Computed values

According to r²SCAN, anti-CdI2-type Ti2O (space group No. 164) has a pressure dependence ∂νi/∂P of the highest-frequency vibration of 4.6 cm-1/GPa, a −d ln ω_max/d ln V of 1.82, a γ_min for phonon modes with ω ≥ 50 cm-1 of 1.82 and a B of 198 GPa.
According to r²SCAN, Sn2PdRuNb2 (space group No. 122) (remark: signs depend on the cell's orientation) has a piezoelectric constant d14 of 13.5 pC/N and a piezoelectric constant d36 of 15.5 pC/N.
At the HSE06+SOC level, holes in zeolite Li-ABW (LiAlSiO4·H2O) (remark: The holes are so heavy that they may hop rather than move in bands, which the calculation assumes) shows a S (900 K, doping 1e+18 cm⁻³) of 850 μV/K, a S (900 K, doping 1e+19 cm⁻³) of 652 μV/K, a S (900 K, doping 1e+20 cm⁻³) of 454 μV/K and a S (900 K, doping 1e+21 cm⁻³) of 256 μV/K.
According to r²SCAN, ZrHfBa2N4 (space group No. 99) has a static dielectric constant κ of 28.6.
At the r²SCAN level, ZnTa2O6 (space group Pbcn) (at 600 K) shows a median mean free path (MFP) of heat-conducting phonons of 9.0 nm, a median vg (heat carriers) of 2.3 km/s and a median τph (heat carriers) of 3.0 ps.
At the r2SCAN+U level, TiVO4 (space group C2/m) (at 300 K) shows a percentage ratio of third-order to harmonic forces under classical thermal sampling of 15, a percent of heat-carrying phonon scattering due to four-phonon processes of 7 and a tunnelling contribution as a percentage of thermal conductivity of 6.
According to r²SCAN, In2CaO4 (space group No. 63) (at 300 K) has a median mean free path (MFP) of heat-conducting phonons of 29 nm, a median vg (heat carriers) of 3.0 km/s and a median τph (heat carriers) of 8.0 ps.
At the r²SCAN level, orthorhombic perovskite ScNdO3 shows a formation energy of -3.79 eV atom⁻¹.
At the r2SCAN+rVV10 level, Al2SiTe (space group No. 122) shows a single-axis rms displacement u_rms (Al, 298 K) of 0.106 angstrom, a single-axis rms displacement u_rms (Si, 298 K) of 0.099 angstrom and a single-axis rms displacement u_rms (Te, 298 K) of 0.096 angstrom.
At the r²SCAN level, Dion–Jacobson layered perovskite Nb2LaCsO7 shows a closest Nb–O contact distance of 1.77 angstrom, a closest La–O contact distance of 2.69 angstrom and a closest Cs–O contact distance of 3.21 angstrom.
At the r2SCAN+U level, VFeSbO6 (space group No. 102) shows a closest V–O contact distance of 1.91 angstrom, a closest Sb–O contact distance of 1.97 angstrom and a closest Fe–O contact distance of 1.99 angstrom.
According to r2SCAN+SOC, CB electrons in InSbS (space group No. 8) (remark: The undoped crystal's own electrons and holes change the coefficient by 10 μV/K or more up to 10¹⁸ per cm³ at 900 K, and the second set's often at heavier doping and lower temperature too. Those values hang on the gap, and on giving electrons and holes the same relaxation time. r2SCAN usually makes a gap too narrow. HSE06 gives these bands a gap of 1.22 eV) has a highest power factor normalised by the relaxation time at room temperature of 8.4 ×10¹⁰ W/(m K² s), a highest power factor normalised by the relaxation time at 600 K of 30 ×10¹⁰ W/(m K² s) and a highest power factor normalised by the relaxation time at 900 K of 54 ×10¹⁰ W/(m K² s).
According to r2SCAN and r2SCAN+rVV10, ordered CdTe0.8S0.2 (space group No. 160) (remark: signs depend on the cell's orientation) has a r33^ion of -0.21 pm/V, a r22^ion of -0.68 pm/V, a r13^ion of -0.58 pm/V and a r51^ion of -0.50 pm/V.
According to r²SCAN, C15 Cr2Ta (at 600 K) has a percentage ratio of third-order to harmonic forces under classical thermal sampling of 11, a percent of heat-carrying phonon scattering due to four-phonon processes of 4 and a tunnelling contribution as a percentage of thermal conductivity of 1.
At the r2SCAN+U level, YCrTiO5 (space group Pbam) shows a first moment of the normalized yttrium partial phonon density of states of 171 cm-1, a first moment of the normalized chromium partial phonon density of states of 330 cm-1, a first moment of the normalized titanium partial phonon density of states of 356 cm-1 and a first moment of the normalized oxygen partial phonon density of states of 450 cm-1.
According to r2SCAN+U and HSE06, CrSbP2O8 (space group No. 11) has a highest polar longitudinal optical phonon frequency of 1315 cm-1.